Computed values

When HCl-induced Ti–O bond scission in Ti(OH)<sub>3</sub>-OSi(OH)<sub>3</sub> (a cluster representing titanium silicate) in water (1 M pre-complexed etchant, +3 explicit H2O, new metal-ligand bond forms first) is calculated with r²SCAN-D4/SMD//B3LYP-D4 (remark: this method missed its lab check; the change with temperature is unreliable; the metal has fewer neighbors than in many solids, so may react far more easily than its film; the metal may hold too few waters; ωB97M-V's barriers on metals are below measured ones; forms with a further bridge, which can be much lower, were left out), the log10 of the Eyring rate per bond in s⁻¹ (80 °C, 1 mol/L of preassociated etchant) is 6.8.